DFT results

compound, system, functional, remark, result
"bare Si(100), with buckled dimers (p(2×2))", "C atom (bonded to 3 H and C; C-C 1.53 Å; one of 2 alike) of intact adsorbed GaEt3, coverage 0.85 per nm²", r2SCAN+rVV10, "at best metastable, as a reacted form is lower", bond length C-H 1.10 Å; height above the adsorbate-free surface's top heavy atom 1.9 Å
a-Al2O3 (7.2 OH/nm²), "C atom (bonded to 3 H and O) of intact adsorbed SiMe3(OMe), at a coverage of 0.90/nm²", r2SCAN+rVV10, "one small patch, and a learned potential made the glass; the surface is metastable, as it has a lower form", bond length C-H 1.09 Å; bond length C-O 1.45 Å; height above the adsorbate-free surface's top heavy atom 0.3 Å